Calculated properties

Compound & Space group & System & Functional & Remark & Result \\
\hline
the gas-phase ion-pair formation e⁻ + Nb(NMe2) → Nb⁻ + NMe2⁺ (rearranged) + e⁻ & - & - & PBE0-D3(BJ)//ωB97X-D3(BJ) & not checked against measurements; an atom's spin-orbit lowering may be too small & thermochemical threshold at 0 K 8.77 eV \\
amorphous gallium zinc oxide with an atomic Ga:Zn ratio of 1:2 & - & Zn atom (bonded to 4 O; 3.23 Å from the defect) at an O vacancy (charge +2; the missing O was bonded to 1 Ga and 2 Zn; nearest metals Zn at 2.0 Å, Ga at 2.0 Å, Zn at 2.2 Å, Ga at 3.2 Å and Zn at 3.2 Å) & HSE06 on r²SCAN geometries & such values missed their lab check; a learned potential made the glass; includes a lasting rearrangement of the glass & ⁶⁷Zn quadrupolar coupling constant C_Q -9.3 MHz \\
beta-Ga2O3 & - & Be(Ga)-C(O) associate, charge +1, at a 4-fold site of Ga, 4-fold site of Ga and a 3-fold site of O, C1 symmetry, local vibrational mode: the 2nd highest of 3, shared by the defect's Be and C & DFT-r2SCAN & its lab check passed, but had no case like this & harmonic vibrational wavenumber 1084 cm-1; harmonic LVM frequency (defect carbon as ¹³C instead of ¹²C) 1078 cm-1; ω_harm (¹⁶O→¹⁸O, one O at 1.51 Å from defect Be) 1076 cm-1 \\
reactant complex of the gas-phase abstraction Ru(CH3)Cp(CO)2 + NH2 → Ru(CH2)Cp(CO)2 + NH3 & - & spin-1/2 state & ωB97X-D3(BJ) & - & S_rel (298 K, 1 bar, separated reactants as zero) -105.0 J/(mol K); total Hirshfeld charge of the reactant 1 fragment -0.01 e; net spin population on the first reactant fragment 0.02 \\
pristine GaN(10-10) & - & surface Ga atom (bonded to 3 N, and to O of the adsorbate; level with the adsorbate-free surface's top heavy atom) beside intact adsorbed AlMe2(OiPr), adsorbed at an areal density of 1.01/nm² & r²SCAN on r²SCAN+rVV10 geometries & at best metastable, as a reacted form is lower & initial-state Bader charge of Ga (no core hole) 1.67 e; Bader atomic charge q(Ga) in the core-hole final state, hole charge counted 2.01 e \\
β-Si3N4 & - & Hf(Si)-P(Si) associate, charge -1, atom: Hf with 5 N at 2.01 to 2.30 Å, part of the defect & DFT-r2SCAN & - & ground-state partial charge on hafnium from Bader analysis 2.40 e \\
Mg segregated at the Σ3 (111)[1-10] symmetric tilt grain boundary in fcc Ir & - & solute coverage of one atom per 0.77 nm² & DFT-r2SCAN & only its sign was checked against measurements & change in ideal work of separation per segregant atom, Rice-Wang thermodynamic model, segregant at its most favourable site on either fracture surface (negative if embrittling) -0.52 eV; work of separation with solute minus that without, per area (solute at the most stable site of either fracture surface) -0.11 J/m^2 \\
HfO2 film on the GaN(0001) substrate & - & N dangling bond (backed by three Ga) (charge -1; 1.1 Å into the GaN from the interface at the N face (000-1) of GaN; nearest its centre are N at 0.0 Å, Ga at 1.8 Å and Ga at 1.9 Å) in a stack & PBEsol on HSE06 geometries & atoms' shifts narrowly missed their lab check; one small model of the interface & defect-induced initial-state N 1s core-level shift for one atom 0.0 Å from the defect center -1.40 eV; defect-induced initial-state Ga 2p core-level shift for one atom 1.8 Å from the defect center -0.56 eV; mean initial-state Ga 2p core-level shift (CLS) in binding energy due to the defect for 2 atoms at 1.9 Å from its centre -0.61 eV; defect-induced initial-state O 1s core-level shift for one atom 3.0 Å from the defect center -0.16 eV; defect-induced initial-state Ga 2p core-level shift for one atom 3.0 Å from the defect center -0.34 eV; initial-state N 1s shift from the defect for the 3rd highest-valued of 3 atom sorts at 3.1 Å from the defect's centre, averaged over 3 atoms -0.38 eV \\
an extra Mn atom in amorphous Si3N4 & - & charge 0, mean over cells' lowest sites & r²SCAN+rVV10 on r²SCAN geometries & not checked against measurements; a learned potential made the glass; the guest binds to a flaw of the glass in some cells & dissolution energy relative to bulk Mn -0.01 eV; solution energy (atomic Mn reference) -3.46 eV \\
HCOOH* → HCO* + OH* on Mo(321) precovered with 10.8 F atoms/nm² & - & cell cross-section 1.11 nm^2 & harmonic transition-state theory on r²SCAN+rVV10//rev-vdW-DF2 & the same calculation in rev-vdW-DF2 missed its lab check on clean surfaces' barriers; any barrier to entering the layer is left out & log10(s_r) at 300 °C, with s_r the reactive sticking coefficient without blocking by the layer -1.3 \\
reaction NiCp(NO)* → Ni(cyclo[CCHCHCHCH])(NO)* + H* on Si-terminated NiSi2(111) precovered with 7.8 H per nm² & - & cell cross-section 1.15 nm^2 & optB88-vdW//rev-vdW-DF2 & the same calculation in rev-vdW-DF2 missed its lab check on clean surfaces' barriers; the surface itself rearranges; the layer rearranges into a higher form than its reference, and a lower one may exist; it binds differently on the clean surface & transition-state energy relative to that on the clean surface, both referenced to the gas phase 1.37 eV \\
a-In–Ga–Zn–O with cation ratio In:Ga:Zn = 1:3:6 & - & O atom (neighbours Ga at 1.84 Å (which has 3 O), Zn at 1.94 Å (4 O), In at 2.08 Å (5 O); 2.92 Å from the defect) at an O vacancy holding one H (charge 0; as H on metal; the missing O was bonded to 2 Ga and 1 Zn; nearest metals Ga at 1.7 Å, Zn at 2.0 Å, Ga at 2.3 Å, Zn at 3.2 Å and Ga at 3.3 Å) & DFT-r2SCAN & a learned potential made the glass; this form is never the stable one in HSE06 & integrated s spin density within the atom's PAW sphere 0.004 electrons; l = 1 projected spin population in the atom's PAW augmentation sphere 0.088 electrons \\
Re & #194 & sheared along [-12-10] on (10-10), cell otherwise free to relax & DFT-PBEsol & in r2SCAN the structure is unstable, or nearly so, even before it's strained & τ_true(γ = 1.4%) 2.55 GPa; τ_true(γ = 3.5%) 6.29 GPa; τ_true(γ = 7%) 11.4 GPa; τ_true(γ = 10.5%) 13.9 GPa; τ_true(γ = 14%) 15.9 GPa; τ_true(γ = 16.6%) 16.4 GPa \\
second reaction intermediate for cleavage of the Si–N bond in SiF3-NHSi(NH2)3 (silicon nitride cluster model) by OH⁻ in aqueous solution & - & 3 further explicit waters, etchant at 1 mol/L, associative path; at this point: adduct & ωB97M-V/SMD//B3LYP-D4 & - & Wiberg bond index of the Si–N bond to the leaving group 0.42; IAO partial charge of the central Si 1.99 e; IAO atomic charge on the departing N atom -0.96 e; Si-O Wiberg bond order (new bond) 0.82 \\
sapphire (Al2O3) & - & Si(Al)-Y(Al) associate, charge 0, spin 1/2, about C3 symmetry, nucleus: Al with 6 O at 1.83 to 2.01 Å, 3.39 Å from the atom with the most spin, mean of 3 alike & PBEsol on HSE06 geometries & this charge is never the stable one & aluminum-27 nuclear quadrupole coupling eQV_zz/h 3.14 MHz; integrated spin magnetization in the atom's Voronoi volume 0.003 electrons \\
InF3(01-12) & - & reaction In* + en(g) → In(en)* (en = ethylenediamine) at a top In atom (originally bonded to 6 F), 1.17 nm² cell & RPBE//r²SCAN+rVV10 & not checked against measurements & energy change on ligand uptake -1.28 eV \\